First-principles data

According to rev-vdW-DF2, an ordered monolayer of the phosphonic acid C12H11O3P (R-PO(OH)2 → RPO3H* + ½ H2, R = biphenyl-4-yl) on bare Cu(111) surface (3.64 molecules per nm², 1 per cell) (remark: this kind of calculation missed its lab check) has a SAM thickness (uncoated surface's top atom to molecules' top atom, H atoms excluded) of 10.1 Å.